Within r²SCAN+rVV10, one CH4 molecule in non-crystalline SiO₂ of normal mass density from a bond-switching simulation (at one cell's lowest site, centred 3.25 Å from the nearest atom of the undisturbed glass, closest contact H to O 2.41 Å, at rest) (remark: the glass is a bond-switching model) is found to have a 13th highest harmonic frequency of the guest (host atoms fixed) of 120 cm^-1 and a 14th highest harmonic frequency of the guest (host atoms fixed) of 80 cm^-1.